optB88-vdW run on GaAlTe2, sheet, under -0.8% of biaxial strain in its plane (remark: doubtful) finished: VBM depth below vacuum = 5.49 eV
HSE06 run on BaAl2Te4 (I422), (100) surface, 4.2 Å film finished: computed minimum direct band gap = 2.974 eV
PBE run on LaFe4Sb12 (Im-3) (remark: doubtful) finished: mean density of states in a window of roughly ±0.4 eV centred on EF = 0.365 states/eV per atom, spin polarization around the Fermi energy = -43.42 %
PBEsol run on MoSeTe, neutral V(Te) defect in a sheet, 36-atom cell, μi = μi(pure element) finished: formation energy E_f = 2.04 eV